Calculated properties

According to DD-r²SCANH, zinc oxide (ZnO) (+1.6% biaxial strain in the (10-10) plane) has a calculated direct gap Eg,dir of 2.605 eV. Experimentally, unstrained ZnO (wurtzite, P63mc) has a band gap of 3.37 eV.
At the HSE level, Ba2Y2O5 (C2/m, monoclinic) shows a calculated direct gap Eg,dir of 4.561 eV.
At the r²SCAN level, HfZr2TiO8 (I-42m, tetragonal) (-1% biaxial strain in the (001) plane) shows a calculated direct gap Eg,dir of 4.125 eV.
At the HSE level, Li2O (P42/mnm) shows a calculated direct gap Eg,dir of 5.123 eV.
At the TM level, Cs2Al2N2S (C2/m) shows a calculated direct gap Eg,dir of 1.494 eV.
At the M06-2X level, Sr2SeS2 (C2/m, monoclinic) (on the lattice of Ba2SeS2) shows a calculated direct gap Eg,dir of 4.489 eV.
According to vdW-DF-cx, MgSc2O4 (Imma, orthorhombic) has a calculated direct gap Eg,dir of 4.271 eV.
According to GFN1-xTB (tight binding), titanium trisulfide (TiS3) (Cmcm, orthorhombic) (+0.75% biaxial strain in the (010) plane) (remark: doubtful: it relaxed to a cell whose proportions differ from the given one's by over 8%) has a calculated direct gap Eg,dir of 0.653 eV. When unstrained TiS3 (P21/m) is measured, the band gap is 1.3 eV.
According to TASK, Ca2ZrSnN4 (P2/m, monoclinic) (at 6 GPa) has a calculated direct gap Eg,dir of 2.097 eV.
According to DFT-LDA, PbAl2ZrO6 (P-3m1, trigonal) has a calculated direct gap Eg,dir of 1.224 eV.
At the HSE level, CuCdGaTe3 (Cm, monoclinic) shows a calculated direct gap Eg,dir of 0.946 eV.
At the DD-RSH-CAM level, CsRbTeF6 (P3, trigonal) (+1% biaxial strain in the (0001) plane, other dimensions held) shows a calculated direct gap Eg,dir of 9.164 eV.
According to HSE, InAl3As2Sb2 (R3m, rhombohedral) (+3% biaxial strain in the (0001) plane) has a calculated direct gap Eg,dir of 0.942 eV, an energy relative to the unstrained structure of 19.18 meV atom⁻¹ and a mean in-plane stress σ∥ (positive = tensile) of 3.566 GPa.
According to HSE, Mg2Zn2S3Se (Pm, monoclinic) (+1.6% uniaxial strain along [010], other dimensions held) has a calculated direct gap Eg,dir of 3.369 eV.
According to vdW-DF3-opt2, Cd2ZrO4 (Imma, orthorhombic) (on the lattice of Mg2ZrO4) has a calculated direct gap Eg,dir of 2.310 eV.
At the MS2 level, Ca2TeH2 (I4/mmm, tetragonal) shows a calculated direct gap Eg,dir of 2.081 eV.
According to r²SCANh+SOC, Sr3AsSb (Pmmn) (on the lattice of Sr3AsBi) has a calculated direct gap Eg,dir of 1.594 eV.
At the HSE level, antifluorite magnesium silicide (-1% biaxial strain in the (111) plane) shows a calculated direct gap Eg,dir of 2.651 eV. Experimentally, unstrained Mg2Si (antifluorite, Fm-3m) has a smallest direct gap of 2.27 eV (E0 transition at k = 0, tentative assignment, electroreflectance).
At the HSE06+D3(BJ) level, C2F6S (P21/m) shows a calculated direct gap Eg,dir of 6.843 eV.
According to r²SCAN, Rb2AuLiSe2 (C2/m, monoclinic) has a calculated direct gap Eg,dir of 2.294 eV.
At the HISS level, KAg2SbSe4 (I-42m, tetragonal) (-0.5% biaxial strain in the (100) plane) shows a calculated direct gap Eg,dir of 2.202 eV, an energy relative to the unstrained structure of 0.118 meV atom⁻¹ and a mean in-plane stress σ∥ (positive = tensile) of -0.128 GPa.
At the HSE level, In3P2Sb (Cm, monoclinic) shows a calculated direct gap Eg,dir of 0.246 eV.
At the HSE level, In3AlP3Sb (Cm) (on the lattice of Ga3AlP3Sb) shows a calculated direct gap Eg,dir of 1.283 eV.
According to HSE, GaAlB2Sb4 (Pmm2) (+1% biaxial strain in the (001) plane) has a calculated direct gap Eg,dir of 0.509 eV, an energy relative to the unstrained structure of 2.098 meV atom⁻¹ and a mean in-plane stress σ∥ (positive = tensile) of 1.361 GPa.